crystal  symmetry  case  method  energy of substitution [eV]
ZrTi₂N₃  I4/mmm  molybdenum dopant on a zirconium site (Mo_Zr), on 1 of 5 sublattice sites  PET-MAD-S 1.6 (machine-learned potential)  3.0